First-principles data

DFT-r2SCAN gives Zr5Si3S (space group P63/mcm) an absorptive part of the interband relative permittivity at 0.5 eV of 52, an absorptive part of the interband relative permittivity at 0.75 eV of 47, an absorptive part of the interband relative permittivity at 1 eV of 31, an absorptive part of the interband relative permittivity at 1.25 eV of 26, an absorptive part of the interband relative permittivity at 1.5 eV of 21 and an absorptive part of the interband relative permittivity at 2 eV of 20.